First-principles data

With HSE, we obtain for a neutral vacancy on the Sb sublattice (VSb) (site 1 of 4) in Ga6InAs3Sb4 in Imm2 (28-atom supercell, elemental reference states) (remark: doubtful: it includes the strain energy of another functional's geometry) a formation energy of 2.42 eV.